1. HfAgIn2 in No. 123: r2SCAN real part of the relative permittivity at 633 nm 6.7, imaginary permittivity ε″ at 633 nm 25
2. HfPd7P2 in No. 139: r2SCAN real part of the relative permittivity at 633 nm 6.7, imaginary permittivity ε″ at 633 nm 26